[PET-OMat-S (machine-learned potential)] CaMnCoP2 (space group I-4m2) (remark: without LO-TO splitting): maximum zone-center phonon frequency (no LO-TO splitting) = 416 cm^-1
[HSE] InGaNBi (space group P3m1): softest optical mode frequency at q = 0 (negative if unstable) = 31.36 cm^-1
[SevenNet-l3i5 (machine-learned potential)] BaAu3Ge (space group I4mm): formation energy = -0.54 eV atom⁻¹
[r²SCAN] MnSi2 (space group P4/mmm): electronic DOS in a window of about ±0.2 eV centered on the Fermi energy = 0.458 states/eV per atom, average Fermi velocity = 2.257 10⁵ m/s, spin polarization around the Fermi energy = -80.00 %, maximum site-projected spin moment = 0.815 μB
[r²SCAN] GaCuMg2Se4 (space group I-42m), uniaxial strain ∥ [110]: +2.4% (remark: without LO-TO splitting): maximum zone-center phonon frequency (no LO-TO splitting) = 297 cm^-1
[RS-DDH] Ga3PAs2 (space group P3m1), uniaxial strain ∥ [0001]: +0.5%: calculated E_g^dir = 1.335 eV
[r²SCAN] WBaAs3 (space group C2/m): softest optical mode frequency at q = 0 (negative if unstable) = 46.69 cm^-1
[r²SCAN] NiRu3Y2 (space group R-3m), constrained to the Sc2Ru3Ni lattice: electronic DOS in a window of about ±0.2 eV centered on the Fermi energy = 0.548 states/eV per atom, isotropically averaged Drude plasma energy = 3.681 eV, unscreened plasma energy in the basal plane = 4.341 eV, Drude ħω_p (c-axis component) = 1.724 eV, direction-averaged ρλ = 17.38 10⁻¹⁶ Ω m², ρ_0λ within the basal plane = 12.58 10⁻¹⁶ Ω m²
[r2SCAN+D3(BJ)] WMoS3Se (space group P3m1): calculated bandgap energy = 0.72 eV
[GGA-PBEsol] InCr2 (space group I4/mmm): formation energy = 0.27 eV atom⁻¹
[CHGNet 0.3.0+D3(BJ) (machine-learned potential)] 2H-SnS2 (space group P-3m1), -1.6% biaxial strain in the (10-10) plane: V/N = 22.1 A^3/atom
[GGA-PBEsol] AlB2N3 (space group I-4m2), (001)-plane biaxial strain: +0.5%: V/N = 7.3 A^3/atom
[r2SCAN50] Au3Li3H4F2 (space group Cm): V/N = 11.6 A^3/atom
[EAM (force field)] Cu3AuAg8 (space group C2/m): Debye temperature from elastic wave velocities = 245.4 K
[HSE] Hg6SnS3Te4 (space group Cm): calculated bandgap energy = 0.67 eV
[HSE12s] CuIn3Sb2S2 (space group P-4m2): softest optical mode frequency at q = 0 (negative if unstable) = 36.86 cm^-1